Computed values

K2RuO3 in P6_3/m, 99Ru Mössbauer spectrum / r²SCAN / Ru Mössbauer shift δ (w.r.t. Ru metal) 0.56 mm/s / nuclear quadrupole coupling constant of ruthenium -0.70 mm/s / principal component of the electric field gradient at the ruthenium site -9.07 ×10²¹ V/m² / η of the EFG at Ru 0.00
LaRu2RhB2 in Cmmm, 99Ru Mössbauer spectrum / r²SCAN / Ru Mössbauer shift δ (w.r.t. Ru metal) -0.22 mm/s / nuclear quadrupole coupling constant of ruthenium 0.53 mm/s / principal component of the electric field gradient at the ruthenium site 6.84 ×10²¹ V/m² / η of the EFG at Ru 0.45